Calculations on CdZn4Se5 (I-4) with DD-RSH-CAM with spin-orbit coupling yield a calculated bandgap difference (lowest direct − fundamental, DD-RSH-CAM) of 0.00 eV.

Calculations on CuInAl4S8 (F-43m) with DD-RSH-CAM with spin-orbit coupling yield a calculated bandgap difference (lowest direct − fundamental, DD-RSH-CAM) of 0.00 eV.